Calculated properties

1. amorphous Si33S67: r2SCAN+rVV10 (remark: a learned potential made the glass) mean Z*_S -1.15 e, mean Z*_Si 2.33 e